Task: estimate the PBE+D3(BJ) result for ordered GaTe0.5Se0.5 (#187) (ε_biax = -1.2% in the (0001) plane) (remark: without LO-TO splitting).
Answer: top optical phonon 296 cm-1